First-principles data

At the WC level, NaTl-type LiZn in Fd-3m shows a density of states within about 0.2 eV of the Fermi level of 0.305 states/eV per atom and a mean Fermi velocity of 10.12 10⁵ m/s.
At the LAK level, CuAg2Sn in Fm-3m (on the lattice of LiAg2Sn) shows a density of states within about 0.2 eV of the Fermi level of 0.235 states/eV per atom and a mean Fermi velocity of 11.58 10⁵ m/s.
At the optB88-vdW level, Ti₂VCN₂ in P3m1 shows a density of states within about 0.2 eV of the Fermi level of 0.476 states/eV per atom.
At the DFT-PBEsol level, β-LiAl shows a density of states within about 0.2 eV of the Fermi level of 0.180 states/eV per atom and a mean Fermi velocity of 5.512 10⁵ m/s.
At the revPBE level, Nb₂C in P-3m1 shows a density of states within about 0.2 eV of the Fermi level of 0.446 states/eV per atom.
According to optB88-vdW, B2 WMo in Pm-3m has a density of states within about 0.2 eV of the Fermi level of 0.522 states/eV per atom, a Drude plasma energy (mean over directions) of 7.633 eV and a resistivity times mean free path, ρλ (mean over directions) of 6.706 10⁻¹⁶ Ω m².
According to RPBE, fcc Cu (biaxial ε_∥ = +0.75%, (001) plane) has a density of states within about 0.2 eV of the Fermi level of 0.300 states/eV per atom, a mean Fermi velocity of 11.17 10⁵ m/s, a Drude plasma energy (mean over directions) of 8.957 eV, a Drude plasma energy (in the basal plane) of 8.964 eV, a Drude plasma energy (along c) of 8.941 eV and a resistivity times mean free path, ρλ (mean over directions) of 6.940 10⁻¹⁶ Ω m². Experimentally, unstrained Cu (Fm-3m) has a plasma energy of 9.3 eV (bulk), a plasma energy of 9.3 eV (optical constants) and a plasma energy of 8.7 eV (Drude fit with constant interband permittivity).
At the DFT-PBE level, B2 NiAl in Pm-3m shows a density of states within about 0.2 eV of the Fermi level of 0.432 states/eV per atom and a mean Fermi velocity of 6.806 10⁵ m/s.
At the DFT-PBE level, B2 ScAg shows a density of states within about 0.2 eV of the Fermi level of 0.854 states/eV per atom, a Drude plasma energy (mean over directions) of 4.798 eV and a resistivity times mean free path, ρλ (mean over directions) of 10.77 10⁻¹⁶ Ω m².
According to RPBE, AlB2-type ScB2 in P6/mmm (at 3 GPa) has a density of states within about 0.2 eV of the Fermi level of 0.299 states/eV per atom and a mean Fermi velocity of 6.087 10⁵ m/s.
At the DFT-PBEsol level, cubic TiC shows a density of states within about 0.2 eV of the Fermi level of 0.150 states/eV per atom, a mean Fermi velocity of 5.629 10⁵ m/s, a Drude plasma energy (mean over directions) of 3.581 eV and a resistivity times mean free path, ρλ (mean over directions) of 23.65 10⁻¹⁶ Ω m².
At the DFT-PBEsol level, TiMoN₂ in P6₃/mmc shows a density of states within about 0.2 eV of the Fermi level of 0.585 states/eV per atom, a shear modulus (Hill average) of 224.6 GPa, a Young's modulus (Hill average) of 549.9 GPa, an elastic constant C11 of 572.2 GPa, an elastic constant C12 of 195.2 GPa and an elastic constant C13 of 169.9 GPa.